{"compound": "3C-SiC", "system": "carbon–silicon divacancy, most favourable atomic arrangement for each defect charge", "method": "hybrid DFT (HSE06)", "remark": "not checked against measurements", "lowest principal value of the elastic dipole (positive if it expands the crystal) (charge +1, Fermi level at the valence band top) [eV]": -4.3, "middle principal value of the elastic dipole (positive if it expands the crystal) (charge +1, Fermi level at the valence band top) [eV]": -1.6, "highest principal value of the elastic dipole (positive if it expands the crystal) (charge +1, Fermi level at the valence band top) [eV]": 7.4}
{"compound": "La-doped layered hexagonal Al0.83Sc0.17N (4.17% of cation sites, layers held flat)", "system": "no applied stress, one SQS realization with cell contents Al38Sc8La2N48", "method": "r2SCAN+rVV10", "remark": "not checked against measurements", "energy relative to the wurtzite phase [meV per formula unit]": 205.6}
{"compound": "gas-phase reaction Ti(C5Me5)(NMe2)3 → Ti(C5Me5)H(NMe2)2 + MeN=CH2", "method": "PBE0-D3(BJ)", "remark": "not checked against measurements", "reaction enthalpy at 298 K [kJ/mol]": 166.3, "reaction entropy at 298 K and 1 bar [J/(mol K)]": 186}
{"compound": "amorphous Si3N4 with 4.3 NH2 and 4.3 NH per nm²", "system": "reaction N-H* + SiMe2Cl2 → N-SiMe2Cl* + HCl (SiMe2Cl2 = dichlorodimethylsilane), 1.16 nm² cell", "method": "ωB97M-V//r2SCAN+rVV10", "remark": "not checked against measurements; its edge-sharing tetrahedra may be unusually reactive; one patch of a glass that a learned potential made; other bonds change too; the adsorbed by-product has given its proton to another atom; the slab has a lower form", "reaction energy (from the separated reactants to the adsorbed products) [eV]": -1.31, "desorption energy of the gaseous product [eV]": 1.00}
{"compound": "the gas-phase ion-pair formation e⁻ + BH2(tBu) → BH(tBu)⁺ (rearranged) + H⁻ + e⁻", "method": "CCSD(T)//ωB97X-D3(BJ)", "remark": "not checked against measurements", "thermochemical threshold energy at 0 K [eV]": 9.72}
{"compound": "gas-phase dissociative electron attachment e⁻ + RuEt(CO)2 → Ru(CO)2 + C2H5⁻", "method": "ωB97M-V//ωB97X-D3(BJ)", "remark": "not checked against measurements", "thermochemical threshold energy at 0 K [eV]": 2.87}
{"compound": "TiAl3", "space_group": "I4/mmm, no. 139", "system": "(001)-oriented surface, D022 structure, 17.1 Å slab, relaxed in the 1×1 cell, cut between atomic planes 2.14 Å apart, with Al outermost on one side and Ti and Al on the other, on the side cut with Ti and Al outermost, for the outermost Al atom", "method": "DFT (r2SCAN)", "remark": "r2SCAN probably overstates the clean faces' magnetism", "outward displacement from the bulk site [Å]": -0.11, "lateral displacement from the bulk site [Å]": 2.70, "Bader charge [e]": -0.34, "shortest Al-Ti distance [Å]": 2.715}
{"compound": "an isolated pair of neutral He and Co atoms", "system": "lowest electronic state found, head-on collision, by centre-of-mass energy", "method": "scalar-relativistic LDA", "remark": "not checked against measurements", "distance of closest approach (at 1000 eV) [Å]": 0.2201, "distance of closest approach (at 3000 eV) [Å]": 0.1198}